Within HSE06 on r²SCAN geometries, vacancy-mediated titanium diffusion in HfN (hafnium(III) nitride) [Fm$\bar{3}$m, no. 225] (substituting for Hf, as a complex with a vacant Hf site) (remark: not checked against measurements; a hybrid on so coarse a k-mesh is unreliable in a metal; activation energies built on it missed their lab check) is found to have a migration barrier (in all three dimensions) of 4.23 eV.

Within RPBE//r²SCAN+rVV10, the reaction Hf* + 4 F* + 2 HCOOH(g) → Hf vacancy + HfF2(HCOO)2(g) + 2 HF(g) at a top Hf atom (originally bonded to already come out onto the surface, 6.3 Å from its site, and has 6 F) on fluorinated monoclinic HfO2(-111), with 18.3 F per nm² (in a rebuilt form of the surface, 1.31 nm² cell) (remark: r2SCAN+rVV10 missed its lab check on which materials etch; the surface has many rebuilt forms, and lower ones may exist; the surface is metastable, as it has a lower form) is found to have an overall reaction energy per atom removed of 1.83 eV.

Within r²SCAN+rVV10, 2-atom Sn cluster on α-cristobalite SiO$_2$(101) with 4.9 F per 100 Å² (energetically best mounded or standing shape) is found to have a shortest Sn-Sn distance within the cluster of 2.75 Å, a shortest distance to a surface F atom of 3.51 Å, a net Bader charge on the cluster of 0.08 e, a net Hirshfeld spin moment on the cluster of 1.9 μB and an adhesion energy against the free cluster frozen in this shape (positive if bound) of 0.28 eV.

the gas-phase reaction cyclo[C(CH2)CHCHCHCH] → cyclo[C(CH)CHCHCHCH] + H was studied in a collision-limit estimate on CCSD(T)//PBE0-D3(BJ) with Lindemann falloff (remark: not checked against measurements), where its log10 of an upper bound on the rate constant in s⁻¹ (300 °C, in 100 Pa of N2) equals -25.3.

Within rev-vdW-DF2, the reaction Ru(chd)(CO)3* → Ru(cyclo[CH2CHCHCHCHCH])(CO)3* + H* on Ru(0001) precovered with 7.5 CO per nm² (1.59 nm² cell, chd: 1,3-cyclohexadiene) (remark: this method missed its lab check on clean surfaces' barriers; the barrier may be too high, as the path starts above the reactants' lowest state) is found to have an activation barrier from the adsorbed reactant of 1.52 eV, a reverse activation barrier from the separately adsorbed products of 1.33 eV and an energy of the transition state relative to the gas-phase reactant of -1.87 eV.

Within scalar-relativistic LDA, the Lu–Ir pair (neutral atoms, isolated) (ΔE = E$_{pair}$ − ΣE_atom, lowest electronic state identified) (remark: not checked against measurements; lacks spin-orbit coupling, which matters here) is found to have an interaction energy (1.8 Å apart) of -3.874 eV and an interaction energy (2 Å apart) of -6.664 eV.

the reactant complex of the gas-phase reaction CH3CH2OH + Si(OH)(OSiH3)3 → H2O + Si(OSiH3)3(OCH2CH3) (singlet; second reactant: a molecular model of a lone silanol; surface modeled: silica) was studied in PBE0-D3(BJ)//ωB97X-D3(BJ) (remark: not checked against measurements), where its enthalpy at 298 K relative to the separated reactants equals -36.8 kJ/mol.

(Zn, V)-codoped w-AlN with Zn on 16.7% and V on 8.33% of cation sites (stress-free, Al$_{36}$Zn$_8$V$_4$N$_{48}$ SQS supercell, one configuration) was studied in r²SCAN+rVV10, where its effective coordination number of Al equals 3.9, its mean bond length of Al equals 1.887 Å, its effective coordination number of Zn equals 3.9, its mean bond length of Zn equals 2.011 Å, its effective coordination number of V equals 3.9 and its mean bond length of V equals 1.818 Å.